Calculated properties

LAK on r2SCAN geometries gives a Zn atom (bonded to 5 O; 3.64 Å from the defect) at an O vacancy (charge 0; the missing O was bonded to 3 In and 1 Zn; nearest metals In at 2.0 Å, In at 2.4 Å, Zn at 2.6 Å, In at 2.8 Å and Zn at 3.4 Å) in amorphous In-Zn oxide (In:Zn = 1:1) (remark: such values missed their lab check; a learned potential made the glass) a ⁶⁷Zn quadrupole coupling C_Q (eQV_zz/h) of 8.7 MHz.
LAK on r2SCAN geometries gives a Zn atom (bonded to 4 O; 3.87 Å from the defect) at an O vacancy (charge 0; the missing O was bonded to 1 Ga and 3 Zn; nearest metals Ga at 1.6 Å, Zn at 1.8 Å, Zn at 1.8 Å, Zn at 3.1 Å and Ga at 3.4 Å) in InGaZnO$_{4}$ (amorphous, quench rate = 3 K/ps) (remark: such values missed their lab check; a learned potential made the glass) a ⁶⁷Zn quadrupole coupling C_Q (eQV_zz/h) of 10.9 MHz.
r2SCAN meta-GGA predicts that a Zn atom (bonded to 4 O; to 5 O without the defect; 2.09 Å from the defect) at an O vacancy (charge +2; the missing O was bonded to 3 In and 1 Zn; nearest metals Zn at 2.1 Å, In at 2.4 Å, In at 2.7 Å, In at 2.8 Å and Ga at 3.2 Å) in amorphous phase of In-Ga-Zn-O with 4:1:1 cation stoichiometry (remark: such values missed their lab check; a learned potential made the glass; includes a lasting rearrangement of the glass) has a ⁶⁷Zn quadrupole coupling C_Q (eQV_zz/h) of 19.7 MHz and an asymmetry parameter η of the electric field gradient tensor of 0.74.
LAK on r2SCAN geometries gives a Zn atom (bonded to 4 O; 3.36 Å from the defect) at interstitial H (charge +1; as a hydroxyl; nearest metals Zn at 2.3 Å, Ga at 2.4 Å, Zn at 2.6 Å, Zn at 2.8 Å and Ga at 3.1 Å) in amorphous Ga-Zn mixed oxide with a molar Ga-to-Zn ratio of 2:1 (remark: such values missed their lab check; a learned potential made the glass) a ⁶⁷Zn quadrupole coupling C_Q (eQV_zz/h) of -22.7 MHz.